- tricadmium silicate [P4/nmm]: DD-r2SCANH with spin-orbit coupling calculated energy band gap 3.57 eV
- BiGe3Te6 [P21/m]: hybrid DFT (HSE06) calculated energy band gap 0.00 eV
- ScGdGe2O7 [C2]: hybrid DFT (HSE06) calculated energy band gap 5.78 eV
- Sr6YGa(BO3)6 [R-3]: DD-r2SCANH with spin-orbit coupling calculated energy band gap 8.38 eV
- MnAgP2S6 [C2]: hybrid DFT (HSE06) calculated energy band gap 0.45 eV
- Cu8Cd4Sn3OsTe8Se8 [Imm2]: hybrid DFT (HSE06) calculated energy band gap 0.57 eV
- LaKSiSe4 [P21]: hybrid DFT (HSE06) calculated energy band gap 3.00 eV
- Al2ZnMo [I4/mmm]: DFT (r2SCAN) calculated energy band gap 0.00 eV
- SnAuCsSe3 [C2/m]: HSEsol calculated energy band gap 1.96 eV
- Al2Sr2O5 [Ima2]: DD-r2SCANH with spin-orbit coupling calculated energy band gap 6.08 eV
- cadmium pyrophosphate [P-1]: r2SCAN+rVV10 calculated energy band gap 3.56 eV
- Al8Ga7BiAg16Se32 [I-4]: HSEsol calculated energy band gap 1.40 eV
- Zn3Te2S [Cc]: hybrid DFT (HSE06) calculated energy band gap 2.35 eV
- Bi3AsS6 [P21/m]: r2SCAN+rVV10 calculated energy band gap 0.68 eV
- magnesium hexafluorogermanate [R-3]: DFT (r2SCAN) calculated energy band gap 7.20 eV
- Cu3SbTe3 [R-3]: hybrid DFT (HSE06) calculated energy band gap 0.71 eV